F-43m CdS(110) on C2/m AlWO4(20-1) by r²SCAN+rVV10 -> ideal work of separation 0.351 J/m^2, closest atomic contact across the interface 2.37 Å, interfacial dipole energy 0.313 eV
P-3m1 HfS2(0001) on P212121 BaGeO3(001) by r²SCAN+rVV10 -> ideal work of separation 0.290 J/m^2, closest atomic contact across the interface 3.00 Å, interfacial dipole energy 0.256 eV
hexagonal ZnO (11-20)/trigonal Ba3MgNb2O9 (0001) by r²SCAN+rVV10 -> ideal work of separation 1.37 J/m^2, closest atomic contact across the interface 2.06 Å, interfacial dipole energy 3.07 eV
monoclinic ScNbO4 (010)/tetragonal CuInSe2 (101) by r²SCAN+rVV10 -> ideal work of separation 0.507 J/m^2, closest atomic contact across the interface 1.96 Å, interfacial dipole energy -0.475 eV
cubic ScNiBi (110)/monoclinic SrBiO3 (10-1) by r²SCAN+rVV10 -> ideal work of separation 3.13 J/m^2, closest atomic contact across the interface 1.85 Å, interfacial dipole energy -0.198 eV
cubic Na (110)/cubic ScAl3 (100) by r²SCAN+rVV10 -> ideal work of separation 1.05 J/m^2, closest atomic contact across the interface 2.98 Å, contact potential difference Φ(film) − Φ(substrate) -1.49 eV
I-42d CuInSe2(110) on I-42d CuGaSe2(110) by r²SCAN+rVV10 -> ideal work of separation 1.10 J/m^2, closest atomic contact across the interface 2.38 Å, interfacial dipole energy 0.0122 eV
P63/mmc MoS2(0001) on Pna21 MgGeN2(010) by r²SCAN+rVV10 -> ideal work of separation 0.367 J/m^2, closest atomic contact across the interface 3.11 Å, interfacial dipole energy 0.0881 eV